Calculated properties

| Compound | Symmetry | System | Theory | Wavenumber of the lowest-lying optical phonon at the Brillouin zone centre (negative if imaginary) [cm⁻¹] |
|---|---|---|---|---|
| B4P3N | Imm2 | +3% biaxial strain in the (010) plane | GFN1-xTB (tight binding) | -159.6 |
| TiRhGa | P6₃/mmc | - | PET-OMAD-S (machine-learned potential) | -66.02 |